First-principles data

ZrPt7 in Fm-3m by DFT (r2SCAN) -> formation energy -0.52 eV atom⁻¹
V8Ga4BC3 in R3m by DFT (r2SCAN) -> a 5.822 Å, cell parameter along the c axis 19.46 Å, ρ 6.394 g cm⁻³, average distance from each atom to its closest neighbor 2.187 Å, shortest bond length from Ga to its first coordination sphere 2.687 Å, distance from Ga to its farthest first-shell neighbor 3.230 Å
Al5InNP3As2 in Pm by PET-OMAD-S (machine-learned potential) -> incompressibility 80 GPa
ordered Mg0.25Zn0.75O in Pm, -0.75% strain applied along the [001] axis by PET-OMat-S (machine-learned potential) -> volume 12.3 Å³/atom
TiVFeCo in F-43m, +1.6% isotropic strain within the (001) plane by TASK (remark: doubtful) -> mean density of states in a window of roughly ±0.2 eV centred on EF 0.842 states/eV per atom, mean carrier speed at the Fermi energy 3.336 10⁵ m/s, spin polarisation near the Fermi level -25.94 %, largest local magnetic moment (spin contribution) 2.559 μB
Mn2Ni4PtPd in Pmmm, (001) in-plane biaxial strain of +2.25%, no out-of-plane cell relaxation by MACE-MPA-0 (machine-learned potential) -> strain energy 15.43 meV atom⁻¹, half-trace of the in-plane stress tensor (compression negative) 8.063 GPa
Sr2Y2O5 in P4/mmm by CHGNet 0.3.0 (machine-learned potential) -> volume 17.4 Å³/atom
PbHg2SeTe2 in Cm by WC -> electron effective mass m* 0.18 mₑ
C6Cl2N2S4 in P21/c by rVV10 -> electron effective mass m* 1.41 mₑ
SnPt2SeS2 in C2/m by DFT-PBEsol -> incompressibility 44 GPa
Sr6IrO in P-31m, +1.6% uniaxial strain along [0001] by hybrid DFT (HSE06) -> mean density of states in a window of roughly ±0.2 eV centred on EF 0.571 states/eV per atom, strain energy 1.992 meV atom⁻¹, uniaxial normal stress (compression negative) 0.933 GPa
Ag2ZnO4 in Fd-3m by DFT-PBEsol -> volume 12.3 Å³/atom